Computed values

With HSE06 hybrid DFT, we obtain for the neutral sulfur vacancy (VS) (2-fold site) in PtGeS2Se (C2/m, #12) (30-atom cell) (remark: doubtful) a calculated widest gap near the Fermi level of 0.896 eV.

Calculations on BaLaS2F(100) surface (P4/nmm, #129) (6.3 Å film) with r2SCAN meta-GGA yield a surface energy of 0.82 J/m².

Calculations on a neutral Pt-on-Bi antisite (site 1 of 2) in Sr8PtBi5 (I-4) (28-atom cell, from the pure elements) with DFT (PBEsol) yield a formation energy of 0.82 eV.

With MACE-MPA-0 (machine-learned potential), we obtain for Zr5RuFe4 (P4/mmm, #123) a volume of 16.3 Å³ per atom.

Calculations on ordered Sr0.5Ca0.5ZnSn(11-20) surface (P3m1, #156) (9.3 Å film) with r2SCAN meta-GGA yield a calculated band gap of 0.28 eV.

With r2SCAN+rVV10, we obtain for a nanosheet of ordered Hf0.6Zr0.4S0.4Se1.6 (Cm, #8) (1 layer) a formation energy of -1.55 eV per atom.

With DFT (PBEsol), we obtain for Pd2AuTe6(11-20) surface (P-31m, #162) (14.2 Å film) a surface energy of 0.46 J/m².

Calculations on titanium on the aluminum site (TiAl) (next to 6 Al and 8 Ru) in Ru2Al3 (I4/mmm, #139) (1 in 15) with DFT (PBEsol) yield a substitution energy of -0.44 eV.

With r2SCAN meta-GGA, we obtain for neutral copper at an interstitial site (Cu_i) in ordered CdS0.2Se0.8 (I-4, #82) (30-atom cell, from the pure elements) a formation energy of 2.01 eV.

Calculations on La2Sb(100) surface (I4/mmm, #139) (9.1 Å film) with r2SCAN meta-GGA yield a density of states within about 0.2 eV of the Fermi level of 1.248 states/eV per atom.

With HSE06 hybrid DFT, we obtain for neutral antisite platinum on the iridium sublattice (PtIr) in BaIrPtGa2 (P4/nmm, #129) (30-atom cell, from the pure elements) (remark: doubtful: it includes the strain energy of another functional's geometry) a formation energy of -0.87 eV.

With TM, we obtain for Zn substituting for Mg in LiNbO3-type MgTiO3 (R3c) (1 in 8) (remark: doubtful: it includes the strain energy of another functional's geometry) a substitution energy of 3.01 eV.